{"formula": "ML PtS2/ML Al2Te3 vdW heterostructure (Al2Te3 in the polar α-In2Se3 phase)", "case": "2×2 on √3×√3 cells, rotated by 30°, the polar layer strained to fit, the polar layer's dipole towards PtS2, which lies on its fourfold side", "xc": "r2SCAN+rVV10", "remark": "not checked against measurements; rough, as the gap is nearly or fully closed", "interlayer binding energy [meV/Å²]": 13.51, "interlayer spacing between the facing atomic planes [Å]": 3.590, "electrostatic potential step (vacuum above minus below) [V]": 1.169, "electron transfer from the polar layer to PtS2 [×10¹² cm⁻²]": 6.87}
{"formula": "In2O3 in the amorphous state", "case": "reaction In-O + HBr → In-Br + H-O of one molecule with one In-O bond, at one 2.23 Å bond picked as typical, with the attacked In bonded to 6 O, and the leaving O to 4 In at angles of 101°, 103° and 114° to the bond", "xc": "PBE0-D3(BJ) on r2SCAN+rVV10 geometries", "remark": "the same calculation in r2SCAN+rVV10 missed its lab check on reaction energies; a learned potential made the glass; other bonds change too; the search is unsure in glasses with a metal; the molecule falls apart with no barrier; the attacked bond doesn't fully break; the gap nearly closes, so one determinant may be unreliable", "reaction energy (from the free gas and the empty glass, negative if favourable) [eV]": 1.04}
{"formula": "free-standing 2H-WS2 monolayer with As at the W site", "xc": "rev-vdW-DF2", "remark": "not checked against measurements", "formation energy when neutral (from solid As and bcc W) [eV]": 5.38}
{"formula": "germanium (Ge)", "case": "In-In pair (In_Ge–In_Ge), net spin 1 μB at charge -1 and 0 μB at charge -2", "xc": "DD-r2SCAN", "remark": "the pair isn't bound at some charges; such values missed their lab check", "emission width at 0 K (hole capture at charge -2) [eV]": 0.10}
{"formula": "hydroxylated anatase TiO2(001), with 4.7 terminal OH per nm²", "case": "surface Ti atom (bonded to 5 O, and to Cl of the adsorbate; 1.5 Å below the adsorbate-free surface's top heavy atom) beside the adsorbed product of the step O-H* + TiCl4 → O-TiCl3* + HCl, coverage 0.78 per nm²", "xc": "PBEsol ΔSCF on r2SCAN+rVV10 geometries", "remark": "its lab check passed, but had no case like this; the real surface's full reconstruction is left out; the product may have lower forms; less sure, as electrons probably drifted into a level that the hole pulls down; less sure for a transition metal in a compound", "core-level Ti 2p3/2 binding-energy shift (relative to the substrate's own line) [eV]": 0.02}
{"formula": "LaF3(0001)", "case": "ligand transfer F* + SiHCl(CH3)2 → H* + SiFCl(CH3)2, which hands H to a top La atom (originally bonded to 9 F), 1.33 nm² cell", "xc": "rev-vdW-DF2//r2SCAN+rVV10", "remark": "not checked against measurements", "adsorption energy before reaction (negative if bound) [eV]": -0.48, "reaction energy (from the separated reactants to the separated products) [eV]": 1.01, "reaction energy (from the separated reactants to the adsorbed products, before desorption) [eV]": 0.47, "desorption energy of the gaseous product [eV]": 0.54}
{"formula": "polar orthorhombic (Pca21) Hf0.5Zr0.5O2 with Sr on 6.25% of the cation sites and Ta on 12.5% of the cation sites", "case": "stress-free, one quasi-random Hf13Zr13Ta4Sr2O64 cell", "xc": "DFT (LDA)", "remark": "not checked against measurements", "Hill bulk modulus [GPa]": 222, "Hill shear modulus [GPa]": 101}
{"formula": "IGZO (InGaZnO4)", "sg": "#10", "case": "Si-vacancy pair (Si_Ga–Vac_In), with its cations ordered, on the In site with 6 O neighbours at a mean 2.19 Å, net spin 2 μB at charge +2 and 1 μB at charge +1", "xc": "DD-r2SCAN + one-dimensional multiphonon theory with HSE06 coupling", "remark": "the same atoms are lower as another defect; from an extrapolated curve; other routes probably dominate; such values missed their lab check badly, and real capture can be far faster", "direct multiphonon capture cross-section at 300 K (electron capture at charge +2) [cm²]": 1.9e-20}
{"formula": "CH3CH2I* dissociation to CH3CHI* + H* on (CH3)3CN/Mo(110) with 2.9 (CH3)3CN species/nm²", "case": "1.75 nm² cell", "xc": "r2SCAN+rVV10//rev-vdW-DF2", "remark": "not checked against measurements", "reaction energy (each species adsorbed separately) [eV]": 1.42}
{"formula": "(0001) face of beta-Si3N4 carrying 6.0 NH2 sites and 6.0 NH sites per nm²", "case": "band of the Si-N stretch of NH2 bonded to Ru and Si (one mode per cell) at the reacting site after the step Ru(chd)(CO)3 → Ru(chd)(CO)2* + CO (chd = 1,3-cyclohexadiene), 1.5 nm² cell", "xc": "DFT-PBEsol", "remark": "such values missed their lab check in r2SCAN+rVV10; the product may have lower forms", "harmonic wavenumber [cm-1]": 754}
{"formula": "TS2 for Si–Ge bond cleavage in Si(OH)3-Ge(GeH3)3 (SiGe cluster model) by aqueous HF2⁻", "case": "3 further explicit waters, etchant at 1 mol/L, associative path; at this point: Si-Ge breaks", "xc": "B3LYP-D4/C-PCM", "Si-Ge distance (bond to the leaving group) [Å]": 2.814, "magnitude of the imaginary frequency [cm-1]": 87}
{"formula": "bare hexagonal La2O3(0001)", "case": "surface O atom (bonded to 3 La, and to Mo of the adsorbate; 0.3 Å above the adsorbate-free surface's top heavy atom) beside intact adsorbed MoO2Cl2, coverage 0.83 per nm²", "xc": "r2SCAN on r2SCAN+rVV10 geometries", "remark": "a little less sure, as it converged slowly", "Bader charge of O (with the core hole, counting its charge) [e]": -0.79}